DFT results

wurtzite InN, P_In center, charge state +2 by r2SCAN meta-GGA => onsite force constant Φii of the phosphorus atom along any direction 30.0 eV/Å²